Simulation summary

formula; symmetry; case; theory; result
TlMg2SbO6; P-1; -; r2SCAN+rVV10; computed energy gap 1.77 eV
TaMoN2; P-6m2; -; r2SCAN meta-GGA; bulk modulus B0 359 GPa
Li2Nb3O6; P63/mcm; -; DFT (PBEsol); bulk modulus B0 131 GPa
Cs3Li2ScF8; P-3m1; -; r2SCAN meta-GGA; "ion-clamped dielectric constant 2.22; minimum optical phonon frequency at q = 0 -51 cm^-1; highest zone-centre vibrational frequency including the LO shift 636 cm^-1"
RhTa9O24; P1; -; DD-r2SCANH with spin-orbit coupling; offset of the lowest direct gap above the band gap computed with DD-r²SCANH 0.02 eV
Ba2Pt3O8; R-3m; -; HSE06 hybrid DFT; "computed direct band gap 2.22 eV; computed fundamental gap including spin–orbit effects 2.15 eV; density 8.21 g/cc; formation energy with respect to competing phases 39 meV/atom"
BiInSi2Te6; R3; temperature: 900, bands: hse06, carriers: electrons, doping: 19; AMSET without the carriers' screening of phonons (r2SCAN's bands fitted to HSE06's, with spin-orbit coupling); "polar optical phonon scattering rate of electrons in the pure crystal at 900 K 184.9 per ps; AMSET thermopower at n = 10¹⁹ cm⁻³ and T = 900 K -402 uV/K"
ScHf3N4; Pm-3m; -; r2SCAN meta-GGA; volume 11.5 Å3/atom
LaRh3B2; P6/mmm; spin-orbit: if heavy; r2SCAN meta-GGA; "α²F-weighted log-average phonon energy from r2SCAN, including any correction for SOC 14.7 meV; London magnetic penetration depth of the defect-free crystal (r2SCAN plus any SOC correction) 52 nm; r2SCAN superconducting coherence length in the clean limit, including any spin-orbit correction 63 nm; superconducting gap variation across the Fermi surface (r2SCAN, SOC-corrected where applicable) 74 %; electron–phonon coupling constant times mean square phonon energy (r2SCAN, including any spin–orbit correction) 530 meV²"
Ca2Ti3O8; C2/m; -; r2SCAN meta-GGA; volume 12.3 Å3/atom
NbReTe; F-43m; -; r2SCAN meta-GGA; ΔEf 0.01 eV/atom
Ti4MoAl; Cmmm; -; r2SCAN with the coupling to phonons; γ (r2SCAN) 17.28 mJ/(mol K²)
AgAsS; Pnma; -; HSE06 hybrid DFT; "computed direct band gap 0.71 eV; density 5.02 g/cc; formation energy with respect to competing phases 10 meV/atom"
InAl2Sb3(100) surface; P-4m2; -; r2SCAN+rVV10; surface energy σ 0.68 J m-2
Ge3SiO8; C2/m; -; r2SCAN meta-GGA; bulk modulus B0 266 GPa
CoIr2Sn3; Amm2; -; r2SCAN meta-GGA; "density 11.65 g/cc; formation energy with respect to competing phases 89 meV/atom; cohesion energy 4.94 eV/atom; DOS at EF 0.26 per eV per atom"
Si19As6H6F4; P3; -; TASK; computed energy gap 2.04 eV
TaW2GeSi5(20-1) surface; C2; -; r2SCAN meta-GGA; E_vac − EF 4.44 eV
ZrGe2; Cmcm; -; r2SCAN meta-GGA; "square root of the Fermi-surface average of v_F² 5.70 10⁵ m/s; ωp,mid/ωp,min 1.8"
V3O4; I-43m; -; r2SCAN meta-GGA; magnetic moment 0.00 Bohr magnetons per atom
PtZr2Se6; P-31m; -; r2SCAN+rVV10; ΔEf -1.10 eV/atom
LaNpO4; R-3m; -; r2SCAN+U; ΔEf -3.58 eV/atom
Zr8Re; R-3; -; r2SCAN meta-GGA; volume 22.2 Å3/atom
Ge3Te2Cl6; P-1; -; r2SCAN+rVV10; "density 3.28 g/cc; formation energy with respect to competing phases 40 meV/atom; cohesion energy 3.04 eV/atom"